Compound, Symmetry, Method, Result, measured
beta-MoB, Cmcm, r2SCAN meta-GGA, density 8.60 g/cm³; cohesive energy 6.41 eV/atom; states at Fermi level 0.427 per eV per atom, "density = 8.5 g/cm³ (β, orthorhombic)"
B1 BaS, -, r2SCAN meta-GGA, density 4.24 g/cm³; energy above competing phases -330 meV/atom; cohesive energy 4.92 eV/atom, "density = 4.3 g/cm³ (cubic, 293 K), cohesive energy = 918 kJ/mol, or 4.76 eV per atom (heats of formation)"
Pd2GaGe, P21, r2SCAN meta-GGA, density 9.74 g/cm³; energy above competing phases 69 meV/atom; cohesive energy 4.20 eV/atom; states at Fermi level 0.31 per eV per atom, -
Rb3Sc8S12, "P2/m, monoclinic", r²SCAN+rVV10, density 3.21 g/cm³; energy above competing phases 33 meV/atom; cohesive energy 5.28 eV/atom; states at Fermi level 0.29 per eV per atom, -
MoAlSi, "Fdd2, orthorhombic", r²SCAN+rVV10, density 5.92 g/cm³; energy above competing phases 30 meV/atom; cohesive energy 5.25 eV/atom; states at Fermi level 0.53 per eV per atom, -
MoPt3, "C2/m, monoclinic", r2SCAN meta-GGA, density 18.64 g/cm³; energy above competing phases 2 meV/atom; cohesive energy 5.99 eV/atom; states at Fermi level 0.67 per eV per atom, -
AgMo7Te3Se11, "R3, rhombohedral", r²SCAN+rVV10, density 6.54 g/cm³; energy above competing phases 100 meV/atom; cohesive energy 4.27 eV/atom; states at Fermi level 0.32 per eV per atom, -
LaPt3Au2, R3m, DFT-LDA, density 17.17 g/cm³; energy above competing phases 9 meV/atom; states at Fermi level 0.39 per eV per atom, -
Rh5Si3, "Pbam, orthorhombic", r2SCAN meta-GGA, density 9.41 g/cm³; energy above competing phases 42 meV/atom; cohesive energy 5.93 eV/atom; states at Fermi level 0.51 per eV per atom, density = 9.47 g/cm³ (Rh5Ge3 type)
Hf7TeO16, "Pc, monoclinic", r2SCAN meta-GGA, density 9.56 g/cm³; energy above competing phases 38 meV/atom; cohesive energy 7.27 eV/atom, -
Li3Al3Sb2Te2Br2, "P-4m2, tetragonal", r²SCAN+rVV10, density 3.78 g/cm³; energy above competing phases 18 meV/atom; cohesive energy 3.39 eV/atom, -
Y4Rh3, "I-43d, cubic", r2SCAN meta-GGA, density 7.01 g/cm³; cohesive energy 5.43 eV/atom; states at Fermi level 0.591 per eV per atom, -